[r2SCAN meta-GGA] cubic AlZnPtRu (110) (F-43m), film thickness 12.7 Å: work function = 4.83 eV
[r2SCAN meta-GGA] cubic Co15LiMn8Si8 (F-43m): density of states within about 0.4 eV of the Fermi level = 0.361 states/eV per atom, spin polarisation near the Fermi level = 59.24 %, largest spin moment on one atom = 3.199 μB
[PET-OMAD-S (machine-learned potential)] monoclinic Cu4PtIr3 (C2/m): shear modulus (Hill average) = 91.05 GPa, Young's modulus (Hill average) = 242.1 GPa, Poisson's ratio (Hill average) = 0.329
[PBEsol+SOC] AlB2-type yttrium disilicide, gadolinium-on-yttrium substitution, 1 in every 8 substituted: density of states within about 0.4 eV of the Fermi level = 0.542 states/eV per atom, net spin moment of the cell = 6.606 μB, largest spin moment on one atom = 6.672 μB, largest orbital moment on one atom, in size = 0.089 μB
[r2SCAN meta-GGA] β-AuTi3, manganese-on-titanium substitution, 1 in every 24 substituted (remark: doubtful: the cells may be in different spin or electronic states, so their differences needn't come from the stated change): lattice constant a = 5.083 Å, mean distance from the doped site to its 14 nearest neighbours = 2.942 Å, change in volume per atom = -0.076 %
[PET-OMat-S (machine-learned potential)] NiPdAl2Pb2 (P-4m2): volume = 20.3 Å³ per atom
[DFT (PBEsol)] Zr3O2 (R-3c), (10-11) surface, 11.5 Å film: work function = 2.95 eV
[DFT (PBEsol)] orthorhombic GaInAg2Sr (010) (Imm2), film thickness 8.9 Å: work function = 3.58 eV
[HISS] tetragonal AlHf4P (100) (I422), film thickness 13.1 Å: computed band gap = 0.00 eV
[HSE06 hybrid DFT] Pd3Ni2 (C2/c): net magnetic moment = 0.61 μB per atom
[r²SCAN+rVV10] tetragonal Zn4RuHf5 (P4/mmm): formation energy = -0.36 eV per atom
[r2SCAN meta-GGA] Rb2RuCl4Br2 (I4/mmm), (100) surface, 3.6 Å film (remark: doubtful: the reference from which the result counts may be unsound): surface energy = 0.13 J/m²